{"compound": "H interstitial (H_i) near the interface, o-Hf0.5Zr0.5O2(100) on a-SiO2", "system": "orthorhombic Hf0.5Zr0.5O2, 2.3 Å from interface 1, O CN = 1 at q = +1, Si CN = 1 at q = -1", "method": "DFT-r2SCAN", "remark": "one site in one model; a metastable level in HSE06; the H stays a proton, with its electrons on the stack's own atoms; its depth differs with its charge; the same calculation in HSE06 missed its lab check", "ε(0/-1) above the valence band of orthorhombic-phase Hf0.5Zr0.5O2 [eV]": 0.82}